With r2SCAN shifted to the HSE06 gap with spin–orbit coupling, we obtain for BiSbO$_3$ (C2/c) a refractive index at long wavelengths of 2.37, an electronic permittivity of 5.63, a refractive index at 589 nm of 2.54, a birefringence at long wavelengths of 0.092, a birefringence at 589 nm of 0.094 and an onset of direct absorption at 1 per μm of 2.75 eV.
Calculations on Ba$_2$ZnAsP (Pmmn) with r2SCAN+rVV10 shifted to the HSE06 gap yield a refractive index at long wavelengths of 3.04, an electronic permittivity of 9.23, a refractive index at 589 nm of 3.57, a birefringence at long wavelengths of 0.380, a birefringence at 589 nm of 0.349 and an onset of direct absorption at 1 per μm of 1.11 eV.
With r2SCAN shifted to the HSE06 gap, we obtain for Sr$_4$AlNbO$_8$ (P2$_1$/c) a refractive index at long wavelengths of 1.88, an electronic permittivity of 3.55, a refractive index at 589 nm of 1.92, a birefringence at long wavelengths of 0.023, a birefringence at 589 nm of 0.025 and a Abbe number of 35.
With r2SCAN shifted to the HSE06 gap, we obtain for GeF$_3$ (P4$_2$/mcm) a refractive index at long wavelengths of 1.67, an electronic permittivity of 2.78, a refractive index at 589 nm of 1.69, a birefringence at long wavelengths of 0.009, a birefringence at 589 nm of 0.008 and a Abbe number of 38.